Computed values

Calculations on ordered Cd$_{0.5}$Hg$_{0.5}$Se in Pmn2$_{1}$ with PBEsol+D3 (remark: doubtful: this method may have relaxed the cell to another structure than the given one) yield a lowest optical phonon frequency at Γ (imaginary shown as negative) of 16.33 1/cm.

With PBEsol, we obtain for ScInO3 in R3c a lowest optical phonon frequency at Γ (imaginary shown as negative) of 140.8 1/cm and an average high-frequency dielectric constant of 4.800.

With PET-OMAD-S (machine-learned potential), we obtain for TiS in P63/mmc (+1.5% biaxial strain in the (0001) plane) a lowest optical phonon frequency at Γ (imaginary shown as negative) of 233.9 1/cm.

With MACE-MPA-0 (machine-learned potential), we obtain for Fe2RhPd in P4/mmm (remark: not the ground state) a lowest optical phonon frequency at Γ (imaginary shown as negative) of 95.82 1/cm.

With PBE, we obtain for Nb$_{2}$Se$_{5}$ in I4/mmm a lowest optical phonon frequency at Γ (imaginary shown as negative) of -32.87 1/cm.

Calculations on Hf2N2S in Immm with PBEsol yield a lowest optical phonon frequency at Γ (imaginary shown as negative) of 93.79 1/cm, an average high-frequency dielectric constant of 8.030 and a directionally averaged long-wavelength refractive index of 2.834.

With PBE, we obtain for a two-dimensional structure of gallium(II) sulfide (GaS) (+3.6% biaxial strain in its plane) a lowest optical phonon frequency at Γ (imaginary shown as negative) of 67.86 1/cm.

With rigid-ion Morse (force field), we obtain for Ba$_{2}$SrTi$_{3}$O$_{9}$ in Pmm2 (remark: doubtful) a lowest optical phonon frequency at Γ (imaginary shown as negative) of 101.7 1/cm.